rev-vdW-DF2 run on MgYCu2 (Fm-3m) finished: bulk modulus B = 73 GPa
PBEsol run on Pt6Ni5Al (C2/m) finished: bulk modulus B = 243 GPa
PBEsol run on V3Mo8 (C2/m) finished: bulk modulus B = 261 GPa
PBEsol run on Hf2MoSi2 (P4/mbm) finished: bulk modulus B = 184 GPa
PBEsol run on Na2Li2V4SeS7 (Cm) finished: bulk modulus B = 82 GPa
PET-OMAD-S (machine-learned potential) run on RuPtAl4 (R-3m) finished: bulk modulus B = 123 GPa
MACE-MPA-0 (machine-learned potential) run on Sc4TaN5 (Immm) finished: bulk modulus B = 234 GPa
PET-OMat-S (machine-learned potential) run on Co3Cu4 (I4mm) finished: bulk modulus B = 161 GPa